Computed values

When an O atom (bonded to 3 Ga; 2.79 Å from the defect) at an O vacancy (charge 0; the missing O was bonded to 4 Ga; nearest metals Ga at 1.2 Å, Ga at 1.7 Å, Ga at 2.2 Å, Ga at 2.5 Å and Ga at 3.5 Å) in amorphous-phase Ga2O3 is calculated with HSE06 on r²SCAN geometries (remark: such values missed their lab check; a learned potential made the glass), the ¹⁷O quadrupole coupling constant (C_Q) is 5.97 MHz. We ran r²SCAN on an O atom (bonded to 2 Ga and 1 Zn at 1.83 to 2.04 Å) in amorphous In-Ga-Zn oxide (In:Ga:Zn = 1:2:1) (defect-free, quenched sample 5) (remark: such values missed their lab check; a learned potential made the glass) and found that its ¹⁷O quadrupole coupling constant (C_Q) is 4.95 MHz and its asymmetry ηQ of the quadrupole coupling tensor is 0.39. We ran HSE06 on r²SCAN geometries on an O atom (bonded to 1 In and 2 Ga; 1.83 Å from the defect) at an O vacancy holding two H (charge +2; as one H on metal and a hydroxyl; the missing O was bonded to 3 Ga; nearest metals Ga at 2.0 Å, Ga at 2.1 Å, Ga at 2.3 Å, Ga at 2.8 Å and Ga at 3.1 Å) in amorphous In-Ga mixed oxide with a molar In-to-Ga ratio of 1:2 (remark: such values missed their lab check; a learned potential made the glass) and found that its ¹⁷O quadrupole coupling constant (C_Q) is -4.33 MHz. We ran r²SCAN on an O atom (bonded to 3 Ga; 2.77 Å from the defect) at an O vacancy holding two H (charge +2; as one H on metal and a hydroxyl; the missing O was bonded to 2 Ga and 1 Zn; nearest metals Ga at 1.9 Å, Ga at 1.9 Å, Ga at 3.5 Å, Zn at 3.8 Å and Ga at 3.8 Å) in amorphous Ga-Zn oxide (Ga:Zn = 1:1) (remark: such values missed their lab check; a learned potential made the glass; includes a lasting rearrangement of the glass) and found that its ¹⁷O quadrupole coupling constant (C_Q) is 4.28 MHz and its asymmetry ηQ of the quadrupole coupling tensor is 0.52. When an O atom (bonded to 2 In and 2 Zn; 3.39 Å from the defect) at an O vacancy with one H 3.1 Å away (charge -1; as H on metal; the missing O was bonded to 1 Ga and 2 Zn; the metals nearest to the vacant site are Zn at 1.6 Å, Ga at 1.6 Å, Zn at 2.2 Å, Zn at 2.6 Å and In at 3.3 Å) in amorphous oxide with a metal composition of In:Ga:Zn = 2:1:1 is calculated with r²SCAN (remark: such values missed their lab check; a learned potential made the glass; the structure isn't a minimum in HSE06; it may ionize in a larger cell; metals trap two of the electrons, and in HSE06 such forms are almost never as stable as charge +1), the ¹⁷O quadrupole coupling constant (C_Q) is 2.09 MHz and the asymmetry ηQ of the quadrupole coupling tensor is 0.54. We ran LAK on r²SCAN geometries on an O atom (bonded to 3 Ga; 3.69 Å from the defect) at an O vacancy holding one H (charge -1; as H on metal; the missing O was bonded to 1 In and 2 Ga; nearest metals Ga at 1.7 Å, In at 1.9 Å, Ga at 2.1 Å, Ga at 3.1 Å and Ga at 3.6 Å) in amorphous In-Ga mixed oxide with a molar In-to-Ga ratio of 1:5 (remark: such values missed their lab check; a learned potential made the glass; metals trap two of the electrons, and in HSE06 such forms are almost never as stable as charge +1) and found that its ¹⁷O quadrupole coupling constant (C_Q) is 4.59 MHz. When an O atom (bonded to 3 In and 1 Ga; 3.06 Å from the defect) at an O vacancy holding one H (charge -1; as H on metal; the missing O was bonded to 2 In and 2 Ga; nearest metals In at 1.6 Å, In at 2.0 Å, Ga at 2.2 Å, Ga at 3.0 Å and Ga at 3.3 Å) in amorphous In-Ga mixed oxide with a molar In-to-Ga ratio of 2:1 is calculated with HSE06 on r²SCAN geometries (remark: such values missed their lab check; a learned potential made the glass; it may ionize in a larger cell; metals trap two of the electrons, and in HSE06 such forms are almost never as stable as charge +1; includes a lasting rearrangement of the glass), the ¹⁷O quadrupole coupling constant (C_Q) is 2.96 MHz. We ran LAK on r²SCAN geometries on an O atom (bonded to 3 Zn; 3.60 Å from the defect) at an O vacancy (charge +2; the missing O was bonded to 2 In and 1 Zn; nearest metals Zn at 2.3 Å, In at 2.3 Å, In at 2.8 Å, In at 3.1 Å and In at 3.2 Å) in amorphous oxide with a metal composition of In:Ga:Zn = 2:1:3 (remark: such values missed their lab check; a learned potential made the glass) and found that its ¹⁷O quadrupole coupling constant (C_Q) is 4.48 MHz. We ran HSE06 on r²SCAN geometries on an O atom (bonded to 4 In at 2.07 to 2.24 Å) in amorphous In-Zn mixed oxide with a molar In-to-Zn ratio of 2:1 (defect-free, quenched sample 4) (remark: such values missed their lab check; a learned potential made the glass) and found that its ¹⁷O quadrupole coupling constant (C_Q) is 2.09 MHz. We ran HSE06 on r²SCAN geometries on an O atom (bonded to 1 Ga and 2 Zn at 1.81 to 1.95 Å) in amorphous Ga-Zn mixed oxide with a molar Ga-to-Zn ratio of 1:5 (defect-free, quenched sample 6) (remark: such values missed their lab check; a learned potential made the glass) and found that its ¹⁷O quadrupole coupling constant (C_Q) is 4.78 MHz. We ran r²SCAN on an O atom (bonded to 2 In and 1 Zn; to 3 In and 1 Zn without the defect; 3.30 Å from the defect) at an O vacancy (charge +2; the missing O was bonded to 2 In and 1 Zn; nearest metals Zn at 1.7 Å, In at 2.5 Å, In at 2.6 Å, In at 3.4 Å and In at 3.5 Å) in amorphous oxide with a metal composition of In:Ga:Zn = 10:1:1 (remark: such values missed their lab check; a learned potential made the glass) and found that its ¹⁷O quadrupole coupling constant (C_Q) is 4.84 MHz and its asymmetry ηQ of the quadrupole coupling tensor is 0.25. When an O atom (bonded to 2 In and 2 Zn at 2.05 to 2.19 Å) in amorphous In-Zn mixed oxide with a molar In-to-Zn ratio of 1:1 (defect-free, quenched sample 7) is calculated with r²SCAN (remark: such values missed their lab check; a learned potential made the glass), the ¹⁷O quadrupole coupling constant (C_Q) is -1.08 MHz and the asymmetry ηQ of the quadrupole coupling tensor is 0.75.